DFT results

## gas-phase reaction SiI3CH2CHCH2 → SiI2CH2CHCH2 + I
CCSD(T)//PBE0-D3(BJ) results
remark: not checked against measurements
enthalpy change for the reaction at 298 K: 293.9 kJ mol⁻¹

## an isolated pair of neutral Ru and In atoms, lowest electronic state found, classical scattering by the repulsive part of the potential, Ru striking In at rest, by laboratory energy
scalar-relativistic r2SCAN results
remark: not checked against measurements
nuclear stopping cross section per target atom at a projectile energy of 188 eV: 487 eV Å²
nuclear stopping cross section per target atom at a projectile energy of 564 eV: 932 eV Å²
nuclear stopping cross section per target atom at a projectile energy of 1880 eV: 1750 eV Å²
nuclear stopping cross section per target atom at a projectile energy of 5641 eV: 2890 eV Å²

## dissociative electron attachment to gas-phase AlH2(OH) forming OH⁻ and AlH2
PBE0-D3(BJ)//ωB97X-D3(BJ) results
remark: not checked against measurements
thermochemical threshold E_th(0 K): 3.72 eV

## gaseous TiCl(NH2), name: amidochlorotitanium
ωB97M-V//ωB97X-D3(BJ) results
remark: the singlet is spin-contaminated, so the true gap is probably about twice this
electronic energy of the singlet state with respect to the triplet state: 0.34 eV

## a-SiC:H with 42 at.% H (modeled as Si40C44H60), one HCl molecule, at one cell's lowest site, centred 2.25 Å from the nearest atom of the undisturbed glass, closest contact H to C 1.79 Å
PBE0-D3(BJ) on r2SCAN+rVV10 geometries results
remark: not checked against measurements; the glass is a bond-switching model; for the intact gas, which may also react with the glass
energy of solution from the gas phase (negative if energetically favourable): -0.25 eV

## gaseous PH2(NMe2), name: (dimethylamino)phosphine
B2GP-PLYP-D3(BJ)//ωB97X-D3(BJ) results
remark: not checked against measurements
vertical IE: 8.73 eV
adiabatic IE: 7.75 eV

## cleavage of chlorine from surface-bound SiH2Cl, with SiH2 and Cl both staying adsorbed, on CoSi2(111) terminated by silicon
harmonic transition-state theory on optB88-vdW//rev-vdW-DF2 results
remark: the same calculation in rev-vdW-DF2 missed its lab check on barriers
log10 of the forward rate constant in s⁻¹ at 200 °C: 9.6
log10 of the forward rate constant in s⁻¹ at 300 °C: 10.1
log10 of the forward rate constant in s⁻¹ at 400 °C: 10.4
base-10 logarithm of the per-site reverse rate constant in s⁻¹ at 300 °C and unit coverages: 10.8

## the aqueous oxidation of the Si-Ge bond of SiH(SiH3)2-GeH3 (a cluster model of SiGe) by H2O2, 3 further explicit waters, etchant at 1 mol/L, multistep oxidation
ωB97M-V/SMD//B3LYP-D4 results
remark: this method missed its lab check; ωB97M-V's barriers for Ge and SiGe are far above those from measured etch rates
largest free energy barrier at 25 °C measured from the reactants or any preceding minimum: 137.7 kJ mol⁻¹
lg(k/s⁻¹) per bond from Eyring theory at 25 °C and c(etchant) = 1 mol/L: -11.3
log k_2 (Eyring, per bond, k_2 in M⁻¹ s⁻¹, 25 °C, infinite dilution): -11.3

## pristine InAs(110) surface, reaction HfCl4 → HfCl3* + Cl* (dissociative adsorption), 1.57 nm² cell
r2SCAN+rVV10 results
zero-point energy correction to the activation energy from the adsorbed state: -0.01 eV
zero-point energy correction to the transition-state energy relative to the separated reactants: 0.01 eV
ZPE(adsorbed state before reaction) − ZPE(separated reactants): 0.01 eV
change in the product's energy relative to the separated reactants on including ZPE: 0.01 eV

## product surface of O-H* + MoO2Br2 → O-MoO2Br* + HBr on methylated amorphous SiO2 (a model for SiOCH with 2.8 Si-CH3 and 1.4 OH per square nanometer), H2 adsorbed, 1.45 nm² cell, gas at 10 Pa
transition-state theory on rev-vdW-DF2//r2SCAN+rVV10 results
remark: not checked against measurements; one patch of a glass that a learned potential made; the slab may have a lower form
lg θ_eq for molecular adsorption at 250 °C, with no reactions considered: -7.4

## the aqueous cleavage of the Ta-O bond of TaO(OH)2-OTaO(OH)2 (a cluster model of Ta2O5) by NH2OH (by its O), 3 further explicit waters, etchant at 1 mol/L, a path on which the metal first binds the new group
B3LYP-D4/C-PCM results
remark: this method missed its lab check; the metal has fewer neighbors than in many solids, so may react far more easily than its film; the metal may hold too few waters; ωB97M-V's barriers on metals are below measured ones; forms with a further bridge, which can be much lower, were left out
G(top) − G(bottom) at 25 °C for the two points that set the ωB97M-V barrier: 46.5 kJ mol⁻¹

## a regular Zn-O bond near the interface of amorphous HfO2 on amorphous InGaZnO4, 0.4 Å into the amorphous HfO2 from interface 1, total charge 0, reaction: Zn-O + H2O → Zn-OH + H-O
hybrid DFT (HSE06) results
remark: one path at one site in one model; not checked against measurements
forward activation energy: 1.42 eV
energy of the transition state relative to the final state: 1.65 eV
energy difference between final and initial states, E_f − E_i: -0.23 eV

## a-Al2O3 on bixbyite-type In2O3(001), O atom (bonded to 4 In at 2.15 to 2.22 Å; 4.2 Å from the defect's centre; 2.7 Å into the bixbyite In2O3 from the interface) at an O vacancy with added 2 F (charge 0; 0.8 Å into the amorphous Al2O3 from the interface) in a stack
hybrid DFT (HSE06) results
remark: one small model of the interface; includes a wider rearrangement of the stack
IAO partial charge on O in the ground state: -0.81 e

## 4H-SiC (P63mc), Al_Si center, on the hexagonal site of Si, net spin 1 μB at charge 0 and 0 μB at charge -1
DD-r2SCAN results
charge-state transition level (0/-) referenced to the VBM: 0.25 eV
charge-state transition level (0/-) under the CBM: 3.25 eV
measured: SiC (4H, P63mc): defect level above the valence band 0.24 eV (for Al, acceptor, activation energy, approximate)

## elementary step CH3C(CH)CH2* → CH2C(CH)CH2* + H* at the Al/Rh-terminated (110) surface of RhAl
optB88-vdW//rev-vdW-DF2 results
remark: the same calculation in rev-vdW-DF2 missed its lab check
forward barrier E_a,fwd, referenced to the adsorbed reactant: 0.97 eV

## PtGa (P213), r2SCAN structure
DFT (r2SCAN) results
areal ballistic conductance for transport normal to the (001) plane: 0.287 ×10¹⁵ S/m²
areal ballistic conductance for transport normal to the (110) plane: 0.285 ×10¹⁵ S/m²
areal ballistic conductance for transport normal to the (111) plane: 0.290 ×10¹⁵ S/m²

## homogeneous gas reaction in which SnCl2 and Zn(C2H5)2 swap ligands to yield Sn(C2H5)Cl and Zn(C2H5)Cl
ωB97X-D3(BJ) results
Sn–Cl interatomic distance for the bond that reacts in the first reactant: 2.35 Å
BO_Mayer(Sn–Cl) of the reacting bond in reactant 1: 1.01
Sn partial charge in the first reactant (Hirshfeld scheme): 0.49 e
separation between the Zn and C atoms of the second reactant's reacting bond: 1.96 Å
Mayer bond order of the reacting Zn-C bond in the second reactant: 0.97
net atomic charge of Zn in the second reactant from Hirshfeld analysis: 0.48 e

## gas-phase reaction SiH3I → SiH3 + I
CCSD(T)//PBE0-D3(BJ) results
remark: not checked against measurements
enthalpy change for the reaction at 298 K: 303.2 kJ mol⁻¹

## Co single atom on a free-standing 1H-MoTe2 monolayer with a single O-for-Te substitution in the top Te layer, where it lands from above
r2SCAN+rVV10 results
remark: this method missed its lab check
z − z_mid, with z_mid the mid-plane of the sheet: 0.60 Å

## an O vacancy holding one H in amorphous In-Ga oxide (In:Ga = 1:5), mean over 6 sites with 1 In + 2 Ga around the site
hybrid DFT (HSE06) results
remark: a learned potential made the glass; not checked against measurements
lowest barrier for a single H hop between metal atoms, charge state +1: 1.74 eV

## anatase TiO2 supercell of 8 formula units with 1 Pb and 2 Ta substituting for Ti, lowest arrangement found, stress-free
r2SCAN+rVV10 results
remark: this method missed its lab check; these methods wrongly put other TiO2 phases below rutile
ΔE_tot w.r.t. the rutile-type phase: -106.6 meV per formula unit

## an adlayer of SiH on Si-terminated IrSi(011) (axes b < a < c), 1.57 nm² cell
r2SCAN+rVV10//rev-vdW-DF2 results
remark: not checked against measurements
integral formation energy per adsorbate at 0.6 nm⁻², SiH4(g)/H2(g) references: -1.03 eV
integral formation energy per adsorbate at 2.5 nm⁻², SiH4(g)/H2(g) references: -1.39 eV
integral formation energy per adsorbate at 5.7 nm⁻², SiH4(g)/H2(g) references: -1.20 eV
integral formation energy per adsorbate at 6.4 nm⁻², SiH4(g)/H2(g) references: -1.11 eV
integral formation energy per adsorbate at 7.6 nm⁻², SiH4(g)/H2(g) references: -0.95 eV
integral formation energy per adsorbate at 12.7 nm⁻², SiH4(g)/H2(g) references: -0.52 eV

## Dy2O3 (Ia-3), Mo_Dy center, on the 8a site with 6 O neighbours at a mean 2.28 Å, in the growth that favours it most, with chemical potentials relative to the elements of -0.26 eV for Mo and -4.51 eV for Dy
r2SCAN with HSE06 band edges results
remark: the guest's 4f shell is frozen; not checked against measurements
formation energy in the +3 charge state with the Fermi level at the valence band maximum: -7.06 eV
formation energy in the +2 charge state with the Fermi level at the valence band maximum: -4.98 eV
formation energy in the +1 charge state with the Fermi level at the valence band maximum: -2.20 eV
formation energy in the 0 charge state with the Fermi level at the valence band maximum: 1.09 eV
formation energy in the -1 charge state with the Fermi level at the valence band maximum: 6.51 eV
formation energy for E_F in the middle of the band gap: 0.47 eV

## amorphous ternary oxide containing indium and gallium in a mole ratio of 3 to 1, O atom (bonded to 3 In; to 4 In without the defect; 3.23 Å from the defect) at interstitial H (charge +1; as a hydroxyl; nearest metals Ga at 2.4 Å, In at 2.5 Å, Ga at 2.5 Å, In at 2.6 Å and In at 3.3 Å)
DFT (r2SCAN) results
remark: such values missed their lab check; a learned potential made the glass
¹⁷O C_Q: 5.23 MHz
EFG asymmetry parameter η: 0.02